First-principles data

With HSE06+D3, we obtain for GaSCl (#160) (keeping the AlSCl lattice) an elastic stiffness c33 of 20.15 GPa, an elastic stiffness c44 of 3.12 GPa and a Poisson's ratio from the Hill-averaged bulk and shear moduli of 0.270. With DFT-r2SCAN, we obtain for Cu2Cs3I (#123) (keeping the Cs3Au2I lattice) an elastic stiffness c33 of 17.72 GPa, an elastic stiffness c44 of 7.02 GPa, a Poisson's ratio from the Hill-averaged bulk and shear moduli of 0.241, a vL (polycrystal) of 2.190 km/s, a polycrystalline transverse sound velocity of 1.280 km/s and a Debye temperature from elastic wave velocities of 120.9 K. With DFT-HSE06, we obtain for LiCoLa2C (#123) an elastic stiffness c33 of 264.9 GPa, an elastic stiffness c44 of 22.50 GPa, a Poisson's ratio from the Hill-averaged bulk and shear moduli of 0.281, a vL (polycrystal) of 4.858 km/s, a polycrystalline transverse sound velocity of 2.682 km/s and a Debye temperature from elastic wave velocities of 323.3 K. With r²SCAN+D3(BJ), we obtain for NiSe2 (nickel diselenide) (#186) an elastic stiffness c33 of 57.92 GPa, an elastic stiffness c44 of 7.76 GPa and a Poisson's ratio from the Hill-averaged bulk and shear moduli of 0.333. Calculations on Al3InP3As (#156) with DFT-PBEsol yield an elastic stiffness c33 of 155.9 GPa, an elastic stiffness c44 of 31.48 GPa, a Poisson's ratio from the Hill-averaged bulk and shear moduli of 0.285, a Vickers hardness HV from an empirical formula of 5.854 GPa, a vL (polycrystal) of 6.166 km/s and a polycrystalline transverse sound velocity of 3.379 km/s. With DFT-PBEsol, we obtain for hexagonal diamond silicon (#194) an elastic stiffness c33 of 211.3 GPa, an elastic stiffness c44 of 47.23 GPa, a Poisson's ratio from the Hill-averaged bulk and shear moduli of 0.235, a Vickers hardness HV from an empirical formula of 9.123 GPa, a vL (polycrystal) of 8.659 km/s and a polycrystalline transverse sound velocity of 5.097 km/s. In experiments on Si (Fd-3m), the longitudinal speed of sound is 8430 m/s and the transverse speed of sound is 5.34 km/s. In experiments on Si (diamond, Fd-3m), the Knoop hardness is 1150 kgf/mm² (300 K). In experiments on Si (phase not stated), the Poisson's ratio is 0.22 (single crystal, listed for {111} silicon). Calculations on LiSc2Mg2 (#139) (keeping the Mg2Sc2Cu lattice) with DFT-PBEsol yield an elastic stiffness c33 of 63.86 GPa, an elastic stiffness c44 of 53.14 GPa, a Poisson's ratio from the Hill-averaged bulk and shear moduli of 0.284, a vL (polycrystal) of 6.209 km/s, a polycrystalline transverse sound velocity of 3.412 km/s and a Debye temperature from elastic wave velocities of 415.0 K. With DFT-PBEsol, we obtain for W5Mo4 (#164) (keeping the Ta4W5 lattice) an elastic stiffness c33 of 388.7 GPa, an elastic stiffness c44 of 135.0 GPa, a Poisson's ratio from the Hill-averaged bulk and shear moduli of 0.277, a vL (polycrystal) of 5.273 km/s, a polycrystalline transverse sound velocity of 2.928 km/s and a Debye temperature from elastic wave velocities of 382.1 K. Calculations on Au2VNb2 (#139) with DFT-PBEsol yield an elastic stiffness c33 of 259.6 GPa, an elastic stiffness c44 of 38.17 GPa, a Poisson's ratio from the Hill-averaged bulk and shear moduli of 0.387, a vL (polycrystal) of 4.539 km/s, a polycrystalline transverse sound velocity of 1.948 km/s and a Debye temperature from elastic wave velocities of 258.1 K. Calculations on AuRu5 (#123) with DFT-HSE06 yield an elastic stiffness c33 of 406.1 GPa, an elastic stiffness c44 of 160.9 GPa, a Poisson's ratio from the Hill-averaged bulk and shear moduli of 0.279, a vL (polycrystal) of 5.942 km/s, a polycrystalline transverse sound velocity of 3.292 km/s and a Debye temperature from elastic wave velocities of 453.5 K. Calculations on Ag4ScCa2Ge3 (#115) (keeping the Ca2ScPd4Ge3 lattice) with DFT-r2SCAN yield an elastic stiffness c33 of 163.1 GPa, an elastic stiffness c44 of 13.82 GPa, a Poisson's ratio from the Hill-averaged bulk and shear moduli of 0.401, a vL (polycrystal) of 4.565 km/s, a polycrystalline transverse sound velocity of 1.853 km/s and a Debye temperature from elastic wave velocities of 232.8 K. With DFT-r2SCAN, we obtain for SnZnRh4Sc2 (#166) an elastic stiffness c33 of 294.1 GPa, an elastic stiffness c44 of 76.23 GPa, a Poisson's ratio from the Hill-averaged bulk and shear moduli of 0.293, a vL (polycrystal) of 5.553 km/s, a polycrystalline transverse sound velocity of 3.003 km/s and a Debye temperature from elastic wave velocities of 399.8 K. Calculations on RbAgC2 (P4/mmm) with SOGGA11 (remark: doubtful: it relaxed to a cell whose proportions differ from the given one's by over 8%) yield an elastic stiffness c33 of 175.3 GPa, an elastic stiffness c44 of 2.01 GPa and a Poisson's ratio from the Hill-averaged bulk and shear moduli of 0.288. Calculations on Mo2Ta (#194) with DFT-PBEsol yield an elastic stiffness c33 of 310.2 GPa, an elastic stiffness c44 of 45.79 GPa, a Poisson's ratio from the Hill-averaged bulk and shear moduli of 0.392, a vL (polycrystal) of 5.115 km/s, a polycrystalline transverse sound velocity of 2.158 km/s and a Debye temperature from elastic wave velocities of 284.4 K. Calculations on LuYSb (#129) (keeping the YScSb lattice) with DFT-r2SCAN yield an elastic stiffness c33 of 193.1 GPa, an elastic stiffness c44 of 41.95 GPa, a Poisson's ratio from the Hill-averaged bulk and shear moduli of 0.267, a vL (polycrystal) of 4.283 km/s, a polycrystalline transverse sound velocity of 2.415 km/s and a Debye temperature from elastic wave velocities of 271.1 K. Calculations on Fe4YBaP4 (#123) (under an applied pressure of 3 GPa) with DFT-r2SCAN yield an elastic stiffness c33 of 157.3 GPa, an elastic stiffness c44 of 84.51 GPa, a Poisson's ratio from the Hill-averaged bulk and shear moduli of 0.220, a vL (polycrystal) of 6.408 km/s, a polycrystalline transverse sound velocity of 3.840 km/s and a Debye temperature from elastic wave velocities of 508.2 K. Calculations on ZnCd2MgSe4 (#111) with AM05 yield an elastic stiffness c33 of 64.44 GPa, an elastic stiffness c44 of 23.62 GPa, a Poisson's ratio from the Hill-averaged bulk and shear moduli of 0.360, a vL (polycrystal) of 3.849 km/s, a polycrystalline transverse sound velocity of 1.800 km/s and a Debye temperature from elastic wave velocities of 202.9 K. With DFT-r2SCAN, we obtain for Sn4Ni3Pt2 (#156) an elastic stiffness c33 of 261.8 GPa, an elastic stiffness c44 of 59.51 GPa, a Poisson's ratio from the Hill-averaged bulk and shear moduli of 0.322, a vL (polycrystal) of 4.428 km/s, a polycrystalline transverse sound velocity of 2.272 km/s and a Debye temperature from elastic wave velocities of 292.1 K. Calculations on Cr2ZnN (P63/mmc) with DFT-PBEsol yield an elastic stiffness c33 of 343.0 GPa, an elastic stiffness c44 of 122.3 GPa, a Poisson's ratio from the Hill-averaged bulk and shear moduli of 0.250, a vL (polycrystal) of 6.498 km/s, a polycrystalline transverse sound velocity of 3.751 km/s and a Debye temperature from elastic wave velocities of 566.5 K. With DFT-PBEsol, we obtain for HgCd2S3 (#156) an elastic stiffness c33 of 94.69 GPa, an elastic stiffness c44 of 14.70 GPa, a Poisson's ratio from the Hill-averaged bulk and shear moduli of 0.373, a vL (polycrystal) of 3.820 km/s, a polycrystalline transverse sound velocity of 1.719 km/s and a Debye temperature from elastic wave velocities of 197.3 K. With DFT-r2SCAN, we obtain for Nb2ZrN (#129) an elastic stiffness c33 of 332.8 GPa, an elastic stiffness c44 of 53.21 GPa, a Poisson's ratio from the Hill-averaged bulk and shear moduli of 0.346, a vL (polycrystal) of 6.070 km/s, a polycrystalline transverse sound velocity of 2.946 km/s and a Debye temperature from elastic wave velocities of 396.3 K. With DFT-PBEsol, we obtain for CuAgBaAs2 (#129) an elastic stiffness c33 of 117.7 GPa, an elastic stiffness c44 of 53.28 GPa, a Poisson's ratio from the Hill-averaged bulk and shear moduli of 0.291, a vL (polycrystal) of 4.140 km/s, a polycrystalline transverse sound velocity of 2.249 km/s and a Debye temperature from elastic wave velocities of 272.5 K. With DFT-PBEsol, we obtain for MgB2Se4 (#87) (keeping the MgB2S4 lattice) an elastic stiffness c33 of 183.4 GPa, an elastic stiffness c44 of 29.15 GPa, a Poisson's ratio from the Hill-averaged bulk and shear moduli of 0.330, a vL (polycrystal) of 4.811 km/s, a polycrystalline transverse sound velocity of 2.422 km/s and a Debye temperature from elastic wave velocities of 316.0 K. Calculations on HgNi2Sc3 (#123) with DFT-PBEsol yield an elastic stiffness c33 of 142.7 GPa, an elastic stiffness c44 of 53.96 GPa, a Poisson's ratio from the Hill-averaged bulk and shear moduli of 0.314, a vL (polycrystal) of 4.755 km/s, a polycrystalline transverse sound velocity of 2.476 km/s and a Debye temperature from elastic wave velocities of 320.5 K.